{"compound": "gas-phase oxidative addition NbHCp2 + SiH4 → NbH2(SiH3)Cp2", "method": "ωB97X-D3(BJ)", "S(products) − S(reactants) at 298 K and 1 bar [J/(mol K)]": -176.9, "zero-point energy difference (products minus reactants) [kJ mol⁻¹]": 15.3}
{"compound": "gas-phase abstraction step [Cu(dmap)2] + OH → [Cu(CH3N(CH3)CH2C(CH3)O)(dmap)] + H2O", "system": "dmap: 1-dimethylamino-2-propoxide", "method": "ωB97X-D3(BJ)", "S(products) − S(reactants) at 298 K and 1 bar [J/(mol K)]": 22.5, "zero-point energy difference (products minus reactants) [kJ mol⁻¹]": -2.8}